Calculated properties

At the r²SCAN (VASP, relaxed) level, sulfur incorporated interstitially in an amorphous Ti0.50(Si,Ge)0.50 film contacting Si0.5Ge0.5 (site 3 of sample 10, with 3 titanium, 1 germanium and 3 silicon neighbors) shows a ΔE_seg (bulk reference) of -2.24 eV, a ΔSBH for electrons of 0.0126 eV and a ΔV (doped − undoped) of 6.14 Å3.
According to HSE, Si migration along O-Si⁴⁺-O in amorphous SiO2 (model A, around site 40, Si-O-Si angles 128° and 128°) has an energy of formation relative to the atom in the silicon crystal of 5.06 eV, a final-state energy relative to the initial state of the hop of -2.33 eV and a migration energy barrier of 1.41 eV.